When molybdenum (space group No. 229) ([001] axis strained uniaxially by -1.2%) is calculated with PBEsol+DMFT, the largest lasting moment of a d shell in the paramagnet is 0.000 μB, the largest instantaneous moment of a d shell is 1.748 μB and the mass enhancement of the quasiparticles is 1.103. When Al3Co4Ag (space group No. 156) is calculated with PBEsol+DMFT, the largest lasting moment of a d shell in the paramagnet is 1.106 μB, the largest instantaneous moment of a d shell is 1.733 μB and the mass enhancement of the quasiparticles is 2.126. We ran PBEsol+DMFT on Co4Ag3 (space group No. 166) (lattice parameters set to Co4Cu3 values) and found that its largest lasting moment of a d shell in the paramagnet is 0.608 μB, its largest instantaneous moment of a d shell is 1.534 μB and its mass enhancement of the quasiparticles is 1.903. We ran PBEsol+DMFT on strontium molybdate(IV) (space group No. 140) and found that its largest lasting moment of a d shell in the paramagnet is 0.452 μB, its largest instantaneous moment of a d shell is 1.751 μB and its mass enhancement of the quasiparticles is 1.461. When AgFe2SbTe4 (space group No. 39) is calculated with PBEsol+DMFT, the largest lasting moment of a d shell in the paramagnet is 2.577 μB and the largest instantaneous moment of a d shell is 2.743 μB. When TaNbVWTe8 (space group No. 8) is calculated with PBEsol+DMFT, the largest lasting moment of a d shell in the paramagnet is 1.060 μB, the largest instantaneous moment of a d shell is 2.121 μB and the mass enhancement of the quasiparticles is 1.518. We ran PBEsol+DMFT on TiMnPtAl (space group No. 216) and found that its largest lasting moment of a d shell in the paramagnet is 0.144 μB and its largest instantaneous moment of a d shell is 1.752 μB. When FePtNi4 (space group C2/m) is calculated with PBEsol+DMFT, the largest lasting moment of a d shell in the paramagnet is 2.586 μB and the largest instantaneous moment of a d shell is 2.801 μB. We ran PBEsol+DMFT on MnFeIn (space group No. 62) and found that its largest lasting moment of a d shell in the paramagnet is 3.230 μB and its largest instantaneous moment of a d shell is 3.446 μB. We ran PBEsol+DMFT on ScTi2In3 (space group No. 65) (lattice parameters set to ScZr2In3 values) and found that its largest lasting moment of a d shell in the paramagnet is 0.829 μB, its largest instantaneous moment of a d shell is 1.798 μB and its mass enhancement of the quasiparticles is 1.787. We ran PBEsol+DMFT on Sc3CoZn2 (space group P4/mmm) and found that its largest lasting moment of a d shell in the paramagnet is 0.340 μB, its largest instantaneous moment of a d shell is 1.470 μB and its mass enhancement of the quasiparticles is 1.251. We ran PBEsol+DMFT on ZrCrAl6 (space group No. 123) and found that its largest lasting moment of a d shell in the paramagnet is 1.834 μB and its largest instantaneous moment of a d shell is 2.595 μB. We ran PBEsol+DMFT on CuAs2O6 (space group No. 2) ([010] axis strained uniaxially by -1.6%) and found that its largest lasting moment of a d shell in the paramagnet is 0.842 μB and its largest instantaneous moment of a d shell is 0.933 μB. When MoAg4 (space group I4/mmm) is calculated with PBEsol+DMFT, the largest lasting moment of a d shell in the paramagnet is 0.278 μB, the largest instantaneous moment of a d shell is 1.856 μB and the mass enhancement of the quasiparticles is 1.147. We ran PBEsol+DMFT on Mg2NiGaO6 (space group No. 146) (+0.5% (0001) biaxial strain) and found that its largest lasting moment of a d shell in the paramagnet is 0.072 μB, its largest instantaneous moment of a d shell is 1.208 μB and its mass enhancement of the quasiparticles is 1.048. We ran PBEsol+DMFT on Lu2Cu2S5 (space group P42/m) (on the lattice of La2Cu2S5) and found that its largest lasting moment of a d shell in the paramagnet is 0.034 μB, its largest instantaneous moment of a d shell is 0.465 μB and its mass enhancement of the quasiparticles is 1.017.